crystal	symmetry	case	method	distance from P to Hf (the 4th nearest Hf among the neighbors of P and of its starting site) [Å]	stretching force constant between P and Hf (the 4th nearest Hf among the neighbors of P and of its starting site) [eV/Å²]
monoclinic HfO2	P21/c	P on O's site, threefold O site, charge +1, P relaxed off the site, like an interstitial beside a vacancy	r2SCAN meta-GGA	3.22	0.5